DFT results

Bi4TaGaCd2 (Pmm2, #25)
functional: DFT (r2SCAN)
calculated VBM–CBM gap: 0.00 eV

ordered Sc0.5Al0.5N (P-3m1, #164)
functional: hybrid DFT (HSE06)
calculated VBM–CBM gap: 1.31 eV

SnCO4 (Cc, #9), (001) plane strained biaxially by -2%
functional: HSE06@PBE
calculated VBM–CBM gap: 4.18 eV

SrCa3Zn2P4 (Amm2)
functional: PBE0@PBE
calculated VBM–CBM gap: 1.88 eV